DFT results

- amorphous oxide of Ga and Zn in the atomic ratio 2:1, O atom (bonded to 2 Ga and 1 Zn; 3.77 Å from the defect) at an O vacancy (charge +2; the missing O was bonded to 2 Ga and 1 Zn; nearest metals Ga at 1.9 Å, Ga at 2.0 Å, Zn at 2.0 Å, Zn at 3.2 Å and Ga at 3.3 Å): r2SCAN meta-GGA (remark: such values missed their lab check; a learned potential made the glass; includes a lasting rearrangement of the glass) electric quadrupole coupling constant C_Q of the O-17 nucleus 4.91 MHz, quadrupolar asymmetry parameter η_Q 0.80
- amorphous Ga₂O₃ (a-Ga₂O₃), O vacancy holding one H (charge 0; as H on metal; the missing O was bonded to 4 Ga; nearest metals Ga at 1.7 Å, Ga at 2.2 Å, Ga at 2.2 Å, Ga at 2.3 Å and Ga at 3.4 Å): HSE06 on r²SCAN geometries (remark: not checked against measurements; a learned potential made the glass; this form is never the stable one in HSE06) root-mean-square width of the entire electron spin resonance spectrum arising from indium, gallium and hydrogen hyperfine interactions 200.6 mT, root-mean-square width of the entire electron spin resonance spectrum arising from indium, gallium and hydrogen hyperfine interactions (neglecting the nucleus that broadens it most) 9.0 mT, spin PR (fraction of the ~180-atom supercell) 0.019
- a 5-atom Mo cluster on bare β-Si3N4(0001), lowest form found, unreacted with the surface: r²SCAN+rVV10 (remark: this method missed its lab check; includes a change of depth between the clusters; the surface is metastable, as it has a lower form; the flat form isn't level) energy to split into supported clusters of 3 and 2 atoms -1.16 eV
- HfO₂ on In₂O₃ (both amorphous), In atom (bonded to 5 O at 2.07 to 2.43 Å; 2.5 Å from the defect's centre; 3.1 Å into the amorphous In2O3 from the interface) at an O vacancy (charge +2; 1.3 Å into the amorphous In2O3 from the interface) in a stack: HSE06 ΔSCF (remark: atoms' shifts narrowly missed their lab check; one small model of the interface; includes a wider rearrangement of the stack) ΔE_B(In 3d) referenced to the average line position inside the a-In₂O₃ layer without the defect 0.58 eV
- amorphous InGaZnO4 with 6.9 OH per nm², band of the Hf-O stretch of OH bonded to Hf and In (mixed with the In-O stretch of OH bonded to Hf and In; one mode per cell) at the reacting site after the step O-HfCl3* + H2O → O-HfCl2(OH)* + HCl (earlier: HfCl4 binds at O-H and loses Cl as HCl), 1.2 nm² cell: rev-vdW-DF2 (remark: such values missed their lab check in r2SCAN+rVV10; one small patch, and a learned potential made the glass; other bonds also changed, which the equation doesn't show; the product may have lower forms; less sure, as it couples to atoms that were held) band position (harmonic approximation) 344 cm^-1
- baddeleyite-type HfO₂, substitutional niobium impurity at the hafnium site complexed with interstitial nitrogen, charge -1, spin 1/2, about C1 symmetry, nucleus: O with 3 Hf at 2.14 to 2.24 Å and 1 Nb at 2.23 Å, 2.23 Å from the atom with the most spin: HSE06 hybrid DFT (remark: this charge is never the stable one) oxygen-17 hyperfine interaction tensor eigenvalue closest to zero 2.98 MHz, oxygen-17 hyperfine interaction tensor eigenvalue with the middle absolute value 4.43 MHz, principal component of A(¹⁷O) with the largest absolute value -8.45 MHz, core spin-polarisation contribution to A_iso(¹⁷O) 1.94 MHz
- baddeleyite (ZrO₂), substitutional strontium impurity at the zirconium site complexed with an oxygen-site vacancy, charge -1, spin 1/2, on the O site with 3 Zr at a mean 2.09 Å, about C1 symmetry, nucleus: Zr with 7 O at 2.04 to 2.29 Å, 3.53 Å from the atom with the most spin: r²SCAN on HSE06 geometries (remark: not checked against measurements) quadrupolar coupling constant of ⁹¹Zr -22.4 MHz
- O vacancy with added H and F near the interface of amorphous Al₂O₃ on amorphous InGaZnO₄, 5.1 Å into the a-Al₂O₃ from interface 1: HISS (remark: one site in one model; a nearby site is lower; a lower state of another sort isn't counted; a lower structure may be missing; not checked against measurements) passivation reaction energy, atom exchange with H₂ and F₂ molecules, negative for an exothermic reaction, with the Fermi level at mid-gap of amorphous InGaZnO₄ -6.22 eV, ΔE_pass for passivation by HF (exothermic < 0), E_F at midgap of a-InGaZnO₄ -3.18 eV
- wurtzite AlN [P63mc], Ag on Al's site, charge +1, spin 3/2, about C3v symmetry, nucleus: N with 4 Al at 1.88 to 1.89 Å, 4.78 Å from the atom with the most spin, mean of 3 alike: r²SCAN on HSE06 geometries ¹⁴N quadrupole coupling constant e²qQ/h -0.06 MHz, net unpaired spin inside the atomic Voronoi polyhedron 0.029 electrons
- H₂O(ads) → OH(ads) + H(ads) on NiSi₂(111) (Si termination, Si precoverage 15.6 nm⁻²), slab cell with a surface area of 1.15 nm²: RPBE//rev-vdW-DF2 (remark: the surface itself rearranges; it binds differently on the clean surface) change in apparent activation energy relative to the clean surface, both measured from the gas phase 0.03 eV
- cubic rocksalt (B1) ZnO doped with scandium on 8.33% of the cation sites, charge-balanced by vacancies on 4.17% of the cation sites, fully relaxed Zn₄₂Sc₄O₄₈ supercell, one special quasi-random structure: DFT-LDA (remark: the same calculation in HSE06 missed its lab check) calculated energy band gap (counting any defect levels) 1.47 eV
- zinc blende GaAs, substitutional selenium impurity at the arsenic site complexed with an arsenic-site vacancy, total magnetic moment 1 μB for q = -1 and 0 μB for q = -2, metastable configuration at q = -1: HSE06 hybrid DFT (remark: one charge is never the lowest (negative U); the same atoms are lower as another defect; it has rearranged away from the named sites; from an extrapolated curve; such barriers missed their lab check, and real ones can be far lower) classical barrier for hole capture at charge state -2 (configuration-coordinate diagram) 0.70 eV
- gas-phase ion-pair formation e⁻ + BCl(NMe2)2 → BCl(NMe2)⁻ + NMe2⁺ (rearranged) + e⁻: r²SCAN-D4//ωB97X-D3(BJ) (remark: not checked against measurements) E_th (thermochemical, 0 K) 10.00 eV
- amorphous oxide of Ga and Zn in the atomic ratio 1:1, Zn atom (bonded to 4 O; 3.67 Å from the defect) at an O vacancy with one H 2.2 Å away (charge -1; as H on metal; the missing O was bonded to 1 Ga and 3 Zn; the metals nearest to the vacant site are Ga at 1.5 Å, Zn at 1.7 Å, Zn at 1.8 Å, Zn at 2.0 Å and Ga at 3.3 Å): HSE06 on r²SCAN geometries (remark: such values missed their lab check; a learned potential made the glass; metals trap two of the electrons; the sign means little, as η is near 1) electric quadrupole interaction constant C_Q(⁶⁷Zn) -21.3 MHz
- the reaction MoCl5* + H* → MoCl4* + HCl* on Mo(321) precovered with 10.8 H per nm², 1.11 nm² cell: RPBE//rev-vdW-DF2 (remark: it may split as it lands; the barrier may be far too high, as the path may not begin at the reactant's lowest pose; the layer rearranges into a higher form than its reference, and a lower one may exist; the path's real top is probably higher; only an estimate, as no saddle converged) ΔE‡ from the separately adsorbed reactants 1.78 eV
- [Mn(SO₄)(OH)(H₂O)₄]⁻(aq), distorted octahedral, sextet, ligand bound by 1 sulfuryl O; ligand, in any protonation state: sulfate: ωB97M-V/SMD//B3LYP-D4 with no outer waters WBO(Mn–O, ligand sulfuryl) 0.20, Mn-OH bond order (Wiberg) 0.29, lowest Mn–O(H2O) WBI 0.08, highest Wiberg bond index (WBI) between Mn and a coordinated water molecule 0.14
- SiHCl₃(ads) → SiHCl₂(ads) + Cl(ads) on iPr-dad-precovered (0.6 nm⁻²) Co/Si-terminated CoSi(100), 1.56 nm² cell, iPr-dad: 1,4-diisopropyl-1,4-diazabutadiene: optB88-vdW//rev-vdW-DF2 (remark: the same calculation in rev-vdW-DF2 missed its lab check on clean surfaces' barriers) activation barrier relative to the adsorbed reactant 0.52 eV, activation energy of the reverse reaction from the separately adsorbed products 0.75 eV, E_TS relative to the gas-phase reactant -1.30 eV
- non-crystalline AlOF, ligand transfer F* + AlH(CH3)2 → H* + AlF(CH3)2, which hands H to a top Al atom (originally bonded to 4 F and 2 O), 1.39 nm² slab cell: r²SCAN+rVV10 (remark: not checked against measurements; one site of one small amorphous model; the ligand ends on another atom; the starting site has a lower form) reaction energy from the most strongly bound state found to the separated products 2.33 eV
- C [Fd-3m], Cr on C's site, charge 0, spin 1, about Td symmetry, nucleus: C with 4 C at 1.52 to 1.55 Å, 3.92 Å from the atom with the most spin, mean of 12 alike: HSE06 hybrid DFT isotropic HFCC for ¹³C -0.70 MHz, dipolar ¹³C hyperfine coupling constant T (A∥ = a_iso + 2T) 0.23 MHz, net unpaired spin inside the atomic Voronoi polyhedron -0.002 electrons, p-orbital spin population in the atom's PAW sphere -0.001 electrons
- InMe3 adsorbed on bare rutile GeO2(110), coverage 0.93 per nm², reacted: split into InC2H6 (on O) and CH3 (on Ge), 1 In-C bond opened: RPBE-D3//r²SCAN+rVV10 (remark: not checked against measurements; depends on the slab's thickness) E_ads for reactive adsorption from the gas phase (negative if exothermic) -2.70 eV
- splitting of chemisorbed CH₃NH₂ into adsorbed CH₃NH and a hydrogen adatom on Si-terminated Mo₅Si₃(110): rev-vdW-DF2 (remark: not checked against measurements) Δ_rE for separately adsorbed species -0.89 eV
- protolytic elimination of CH₄ from Ga(CH₃)₃ + PH₃ to form Ga(CH₃)₂(PH₂) in the gas phase: ωB97M-V//ωB97X-D3(BJ) Eckart transmission coefficient for the highest-energy transition state at 100 °C 4.2, Eckart transmission coefficient for the highest-energy transition state at 200 °C 2.2, Eckart transmission coefficient for the highest-energy transition state at 300 °C 1.7, Eckart transmission coefficient for the highest-energy transition state at 400 °C 1.5
- pristine Ge(001)(2×1), band of the symmetric B-H stretch of BH2 bonded to two Ge (one mode per cell) at the reacting site after the step BH3(g) → BH2* + H* (at the two atoms of one dimer (bare Ge and bare Ge)), 2.6 nm² per periodic cell: rev-vdW-DF2 (remark: not checked against measurements; other bonds also changed, which the equation doesn't show; the product may have lower forms) infrared band strength per cell for out-of-plane polarisation 16 km/mol
- isolated Nb adatom at the A-type step (square microfacet) of Al(111): transition-state theory on RPBE with r²SCAN+rVV10's prefactor (remark: the same calculation in r2SCAN+rVV10 missed its lab check on barriers; the adatom is metastable, as it's lower once it enters or rearranges the surface; functionals disagree on its spin; only a scale, as the barrier is under 3 kT) terrace hopping rate per path at 250 °C 1.6e+11 s⁻¹, terrace hopping rate per path at 400 °C 2.9e+11 s⁻¹